DFT results

[scalar-relativistic ωB97M-V] free pair of neutral tungsten and lead atoms, lowest electronic state found, relative to the separated-atom limit (remark: not checked against measurements): interaction energy (0.45 Å apart) = 7971.2 eV, interaction energy (0.5 Å apart) = 5539.9 eV, interaction energy (0.6 Å apart) = 2857.6 eV, interaction energy (0.7 Å apart) = 1591.4 eV, interaction energy (0.8 Å apart) = 926.8 eV, interaction energy (0.9 Å apart) = 559.6 eV
[ωB97X-D3(BJ)] gas-phase abstraction from In(CH3)3 by OH to form In(CH2)(CH3)2 and H2O: reaction entropy at 298 K and 1 bar = 10.8 J/(mol K), zero-point contribution to the reaction enthalpy = 0.1 kJ/mol
[LDA] Zn-Mo co-doped h-BN-like AlN (12.5% Zn, 4.17% Mo of cation sites), constrained to be planar, relaxed lattice parameters and positions (zero stress), one Al40Zn6Mo2N48 SQS, no configurational averaging (remark: not checked against measurements): lattice constant a = 3.292 Å, lattice constant c = 4.211 Å
[r²SCAN] amorphous mixed oxide of indium, gallium and zinc in the atomic proportions 1:1:4, O atom (bonded to 1 In, 1 Ga and 2 Zn; 3.73 Å from the defect) at an O vacancy (charge +2; the missing O was bonded to 2 In, 1 Ga and 1 Zn; nearest metals In at 1.9 Å, Zn at 2.0 Å, Ga at 2.4 Å, In at 2.6 Å and Zn at 3.2 Å) (remark: such values missed their lab check; a learned potential made the glass): quadrupole coupling C_Q of ¹⁷O = 2.90 MHz, field-gradient asymmetry η = 0.77
[harmonic transition-state theory on rev-vdW-DF2] reaction Ru(EtCp)(dmpd)* + O* → Ru(cyclo[C(CHCH3)CHCHCHCH])(dmpd)* + OH* on Ru(0001), dmpd: 2,4-dimethylpentadienyl (remark: this method missed its lab check on barriers; an adsorbed state has a lower form, perhaps behind a barrier; no saddle, and the path may rise further): log10 of the forward rate constant in s⁻¹ (200 °C, per site at unit coverages) = -1.2, log10 of the forward rate constant in s⁻¹ (300 °C, per site at unit coverages) = 1.2, log10 of the forward rate constant in s⁻¹ (400 °C, per site at unit coverages) = 2.9
[r²SCAN+rVV10] bare Ir(111), C atom (bonded to 3 H and N; one of 8 alike) of intact adsorbed Zr(NMe2)4, coverage 0.98 per nm²: shortest bond length C-H = 1.09 Å, longest bond length C-H = 1.11 Å, bond length C-N = 1.47 Å, height above the adsorbate-free surface's top heavy atom = 2.9 Å
[r²SCAN+rVV10] bare W(110), reaction AlEt3 → AlEt2* + Et* (AlEt3 = triethylaluminium) at a full inhibitor layer of aniline (bound by aniline → C6H6N* + ½ H2; 2.0 per nm²), less one molecule per cell,, 1.48 nm² cell (remark: not checked against measurements; an unconfirmed saddle): transition-state energy (relative to the separated reactants) = -2.42 eV, activation barrier (from the adsorbed state) = 0.13 eV, shift of the transition-state energy by the inhibitor (inhibited less uninhibited surface, each at its best site) = 0.30 eV
[scalar-relativistic r²SCAN] an isolated pair of neutral Na and Zr atoms, lowest electronic state found, spin-unrestricted: net number of unpaired spins (0.5 Å apart) = 1, net number of unpaired spins (0.6 Å apart) = 1, net number of unpaired spins (0.7 Å apart) = 1, net number of unpaired spins (0.8 Å apart) = 1, net number of unpaired spins (0.9 Å apart) = 1, net number of unpaired spins (1 Å apart) = 1
[RPBE ΔSCF on r²SCAN+rVV10 geometries] Mo(110), with half a layer of O in threefold hollows (2×1), N atom (bonded to H, C and N; donating an H bond to O) of intact adsorbed 1,2,4-triazole, coverage 0.89 per nm² (remark: not checked against measurements): core-level N 1s binding-energy shift (relative to N bonded to H, C and N in gaseous triazole, after adding the adsorbate-free surface's work function) = -1.56 eV
[scalar-relativistic Hartree-Fock] free pair of neutral tin and lanthanum atoms, lowest electronic state found, classical scattering, repulsive part of the potential, vs. center-of-mass energy (remark: not checked against measurements): momentum-transfer cross section (at 100 eV) = 6.23 Å², momentum-transfer cross section (at 300 eV) = 3.84 Å², momentum-transfer cross section (at 1000 eV) = 2.14 Å², momentum-transfer cross section (at 3000 eV) = 1.14 Å²
[r²SCAN] amorphous mixed oxide of indium, gallium and zinc in the atomic proportions 2:1:1, In atom (bonded to 6 O; 3.41 Å from the defect) at interstitial H (charge -1; as H on metal; nearest metals Zn at 1.6 Å, In at 2.1 Å, Ga at 2.7 Å, Zn at 2.8 Å and In at 3.2 Å) (remark: not checked against measurements; a learned potential made the glass; usually not the lowest form at this charge; without the cell's charged background, about 0.2 eV higher per unit of positive charge; with the core hole its sign may differ): initial-state In 1s binding-energy shift (relative to its element's mean in the defect-free film) = -0.06 eV, initial-state In 1s binding-energy shift (relative to the same atom without the defect) = 0.02 eV
[a collision-limit estimate on ωB97M(2)//PBE0-D3(BJ)] gas-phase reaction ZnMe(NMe2) → Zn(NMe2) + Me (remark: not checked against measurements): log10 of an upper bound on the high-pressure rate constant in s⁻¹ (200 °C) = -17.7, log10 of an upper bound on the high-pressure rate constant in s⁻¹ (300 °C) = -11.4, log10 of an upper bound on the high-pressure rate constant in s⁻¹ (400 °C) = -7.0